DFT results

ReO3Me adsorbed on bare Cu(111) (coverage 1.14 per nm², intact) was studied in vdW-DF2, where its min. d(O–Cu), adsorbate O to surface Cu equals 2.08 Å.